MgIrLiZn [F222]; TM (remark: doubtful: the cell and its end members may not have kept one structure); energy of mixing from MgIrZn2 and MgIrLi2 in the I4/mmm structure -37.50 meV/atom